First-principles data

a regular Ga-O bond near the interface of Al2O3 on In0.5Ga0.5As(110), 0.0 Å into the amorphous Al2O3 from interface 1, the upper (110) face of In0.5Ga0.5As against Al2O3, total charge 0, reaction: Ga-O + H2 → Ga-H + H-O by RPBE (remark: one path at one site in one model; not checked against measurements) → E_IS − E(site⁰) − E(H₂, gas) 0.64 eV, energy of the transition state with respect to the neutral site plus free H₂ 1.33 eV, final-state energy relative to the isolated neutral site and gas-phase H₂ 1.12 eV
interstitial hydrogen in amorphous indium gallium zinc oxide (In:Ga:Zn = 10:1:1), realization no. 6 of the 177-atom cell, electron chemical potential at the CBM, atomic reference ½H₂ by HISS (remark: a learned potential made the glass; not checked against measurements) → formation energy at the most stable site in charge state +1 -1.55 eV, ΔE_f of OH adjacent to two trapped electrons at its lowest-energy site (q = -1) 1.07 eV
C1 Si1 (P6₃mc), He_i at the 30° Si-core Shockley partial in the basal plane, 4H polytype, Burgers vector 1/3⟨1-100⟩, line along ⟨11-20⟩, glide plane (0001), core structure: glide set, with its core atoms paired along the line, one defect per 12.3 Å of line by dielectric-dependent r2SCAN hybrid on r2SCAN geometries (remark: the same calculation in r2SCAN missed its lab check in Si) → defect–dislocation binding energy for q = 0, positive for attraction 0.62 eV
gaseous RhH(CO)4, name: tetracarbonylhydridorhodium by binary-encounter-Bethe (BEB) theory on G0W0 levels//ωB97X-D3(BJ) (remark: not checked against measurements) → total electron impact ionisation cross-section at 70 eV 17.7 Å², total electron impact ionisation cross-section at 100 eV 17.9 Å², total electron impact ionisation cross-section at 200 eV 15.2 Å², total electron impact ionisation cross-section at 500 eV 9.45 Å², total electron impact ionisation cross-section at 1000 eV 5.86 Å²
H-passivated Si(001)-2×1, band of the bend of H bonded to Ge and Si (the higher in wavenumber of 2 such; one mode per cell) at the reacting site after the step H* + H* → H2(g) (with both atoms from the first of two neighbouring top atoms that aren't dimerised (SiH-H and GeH-H); each site atom also has an outer H), computational cell 2.4 nm² in area by r2SCAN+rVV10 (remark: not checked against measurements; the product may have lower forms) → out-of-plane IR intensity per cell 0.1 km/mol
the reaction Co(CH2CHCH2)(CO)3* → Co(CH2CHCH)(CO)3* + H* on Co/Si-terminated CoSi(100) precovered with 20.5 Co per nm², 1.56 nm² cell by rev-vdW-DF2 (remark: this method missed its lab check on clean surfaces' barriers; the clean surface was searched harder than the layer; DFT didn't follow the whole path; the clean surface's value is doubtful; it binds differently on the clean surface) → transition-state destabilisation relative to the clean surface, both energies referenced to the gas (positive = less stable) -1.75 eV
α-MoO3 (Pnma), Au on Mo's site by r2SCAN+rVV10 with HSE06 band edges (remark: spin-orbit coupling matters here, and is left out; less sure for a partly filled d or f shell; a charge may not be stable; the carriers may be the host's own; the host's gap is unsure) → (4−/3−) defect level above the top of the valence band 2.96 eV, (4−/3−) defect level below the bottom of the conduction band 0.29 eV
wurtzite AlN(0001) capacitor with short-circuited Pt(111) electrodes, 8 cation planes thick, fcc Pt strained to fit the film, single domain, with 1/3 O added for each outermost cation at its top interface, polarized toward the top interface, at the interface that the polarization points toward by r2SCAN+rVV10 (remark: not checked against measurements; an electrode reconstructed; an interface reacted) → 2D density of N(film)···Pt(electrode) close contacts 12.0 per nm², shortest contact distance between film N and electrode Pt atoms 1.95 Å, average N(film)–Pt(electrode) contact distance 1.99 Å, 2D density of Al(film)···Pt(electrode) close contacts 20.0 per nm², shortest contact distance between film Al and electrode Pt atoms 2.43 Å, average Al(film)–Pt(electrode) contact distance 2.65 Å